DFT results

| crystal | symmetry | theory | remark | result |
|---|---|---|---|---|
| ZrRuF8 | Cccm | r²SCAN+rVV10 | - | largest atomic moment 1.06 μB; magnetisation 0.00 T; lead of parallel spins over the best other order -1 meV per magnetic atom |
| Cs2Cr3H10 | C2/m, No. 12 | r2SCAN meta-GGA | the magnetic order is undecided | largest atomic moment 2.44 μB; magnetisation 0.22 T; size of the spin polarisation at Fermi level 92 %; lead of parallel spins over the best other order -62 meV per magnetic atom |